DFT results

| Compound | Symmetry | System | Method | Result |
|---|---|---|---|---|
| Ga3Al2As2Sb3 | R3m | - | DFT-r2SCAN | lowest optical phonon at the zone centre (negative if imaginary) 37.46 cm⁻¹ |
| Cd3ZnS3Te | P3m1 | under biaxial strain of +1.5% in the (0001) plane | BEEF-vdW | lowest optical phonon at the zone centre (negative if imaginary) 20.99 cm⁻¹ |
| Ir2PtNiAl2 | P4mm | - | PET-OMat-S (machine-learned potential) | lowest optical phonon at the zone centre (negative if imaginary) 74.05 cm⁻¹ |
| BaCd2O3 | P-3m1 | - | optPBE-vdW | lowest optical phonon at the zone centre (negative if imaginary) 63.93 cm⁻¹ |
| Ba2IrCu | R3m | P = 0.5 GPa | DFT-PBEsol | lowest optical phonon at the zone centre (negative if imaginary) 59.21 cm⁻¹ |
| titanium ditelluride | P6_3mc | under biaxial strain of +1.5% in the (0001) plane | r2SCAN+D3(BJ) | lowest optical phonon at the zone centre (negative if imaginary) 21.00 cm⁻¹ |
| SrSn3O4 | P-62c | - | DFT-PBEsol | lowest optical phonon at the zone centre (negative if imaginary) -106.0 cm⁻¹; mean electronic relative permittivity 6.749; long-wavelength refractive index (mean over directions) 2.598 |
| CdHg4Se3Te2 | Imm2 | under biaxial strain of +0.8% in the (001) plane | SOGGA | lowest optical phonon at the zone centre (negative if imaginary) 16.76 cm⁻¹ |
| NaCuHgSnS4 | I-4 | - | DFT-r2SCAN | lowest optical phonon at the zone centre (negative if imaginary) 41.50 cm⁻¹ |
| GaAl2N3 | P31m | - | DFT-r2SCAN | lowest optical phonon at the zone centre (negative if imaginary) 200.0 cm⁻¹; mean lattice thermal conductivity at 300 K 129.8 W/(m K); lattice thermal conductivity across the c axis at 300 K 135.1 W/(m K); lattice thermal conductivity along the c axis at 300 K 119.2 W/(m K); mean lattice thermal conductivity at 300 K with a single isotope of each element 134.8 W/(m K) |
| In5Al2As5P2 | R3m | - | PET-MAD-S 1.6 (machine-learned potential) | lowest optical phonon at the zone centre (negative if imaginary) 28.26 cm⁻¹; mean lattice thermal conductivity at 300 K 16.77 W/(m K); lattice thermal conductivity across the c axis at 300 K 18.64 W/(m K); lattice thermal conductivity along the c axis at 300 K 13.02 W/(m K); mean lattice thermal conductivity at 300 K with a single isotope of each element 16.79 W/(m K) |
| tungsten trioxide | Pbcn | under uniaxial strain of +1% in the [100] direction | DFT-HSE06 | lowest optical phonon at the zone centre (negative if imaginary) 43.04 cm⁻¹ |
| CsK2Br3 | Immm | P = 6 GPa | DFT-PBEsol | lowest optical phonon at the zone centre (negative if imaginary) 20.14 cm⁻¹; mean electronic relative permittivity 3.034; long-wavelength refractive index (mean over directions) 1.742 |
| MgAu2Sn | Fm-3m | - | vdW-DF-cx | lowest optical phonon at the zone centre (negative if imaginary) 67.20 cm⁻¹ |
| PdAg | C2/m | - | PET-MAD-S 1.6 (machine-learned potential) | lowest optical phonon at the zone centre (negative if imaginary) 80.05 cm⁻¹ |
| CdPb2SeTe2 | I-4m2 | constrained to the CdHg2SeTe2 lattice | DFT-r2SCAN | lowest optical phonon at the zone centre (negative if imaginary) -60.85 cm⁻¹ |